DFT results

1. O on N's site in a stack of monoclinic HfO2(010) between TiN(001) electrodes with 7.5 more O per nm², electrode termination layer at interface 1, number of Ti neighbours = 5, sheet density 9.4×10¹³/cm²: r²SCAN (remark: one site in one model) closest-neighbor bond length of the O atom, to Ti 2.01 Å, QTAIM atomic charge of O -1.31 e